Computed values

An O atom (neighbours Zn at 1.95 Å (which has 4 O), In at 2.04 Å (5 O), In at 2.09 Å (6 O)) in amorphous In-Ga-Zn oxide (In:Ga:Zn = 5:1:6) (defect-free, quenched sample 4, 1 eV broadening, energy scale calibrated to ZnO's measured peak) was studied in r2SCAN with a full core hole (remark: not checked against measurements; a learned potential made the glass), where its oxygen K-edge photoabsorption cross section at peak 1 of 4 equals 0.72 Mb, its O K-edge XANES peak height (absolute cross section, 2nd of 4 peaks) equals 0.74 Mb, its O K-edge XANES intensity at the top of peak 3 of 4 (as a cross section) equals 0.91 Mb and its photoabsorption cross-section σ at O K-edge peak 4 of 4 equals 0.31 Mb.